Computed values

| Compound | Symmetry | Functional | Remark | Average volume per atom [Å³ per atom] |
|---|---|---|---|---|
| cubic HfFeIr₆ | Fm-3m, #225 | SevenNet-0 (machine-learned potential) | not the ground state | 15 |